{"compound": "yttrium titanium oxide (YTi7O12)", "space_group": "C2/c", "method": "r2SCAN+U", "mean atomic volume [A^3/atom]": 11.5}